We ran DFT (LDA) on D03 trimanganese silicide and found that its magnetic moment is 0.3 μ_B/atom.